{"formula": "ε-CoSi", "case": "Sb at the Si position (Sb_Si)", "xc": "RPBE", "remark": "a doubtful electronic state; not checked against measurements", "minimum principal component of the elastic dipole tensor (positive = expansive) [eV]": 12.4, "second-largest principal component of the elastic dipole tensor (positive if the defect expands the lattice) [eV]": 12.4, "maximum eigenvalue of the elastic dipole tensor P_ij (positive = expansive) [eV]": 15.7}